SiO2(101) (α-cristobalite, 4.9 single silanols/nm²), those unreacted O-H bonds that were held in place (2 per cell) around the step O-Ru(C5H5)* + HCOOH → O-Ru(O2CH)* + CpH (earlier: RuCp2 binds at O-H and loses Cp as CpH), supercell cross-section 1.6 nm²; finite-field PBEsol (remark: not checked against measurements; the product may have lower forms; each bond is taken as a local mode); total IR intensity of their stretching modes after the reaction step (electric field normal to the surface): 10 km/mol
H-covered Si(001)-2×1, those unreacted Si-H bonds that were held in place (14 per cell) around the step H* + H* → H2(g) (with one atom from each of two neighbouring top atoms that aren't dimerised (GeH-H and GeH-H); each site atom also has an outer H), 2.4 nm² cell; finite-field PBEsol (remark: not checked against measurements; the product may have lower forms; each bond is taken as a local mode); total IR intensity of their stretching modes after the reaction step (electric field normal to the surface): 185 km/mol
amorphous InGaZnO4 surface with 6.9 OH groups per nm², those unreacted O-H bonds that were held in place (3 per cell) around the step O-MoO2Cl* + H2O → O-MoO2(OH)* + HCl (earlier: MoO2Cl2 binds at O-H and loses Cl as HCl), supercell cross-section 1.2 nm²; finite-field PBEsol (remark: not checked against measurements; one small patch, and a learned potential made the glass; each bond is taken as a local mode); total IR absorption intensity of these bonds' stretches in the step's initial state (E-field along the surface normal): 50 km/mol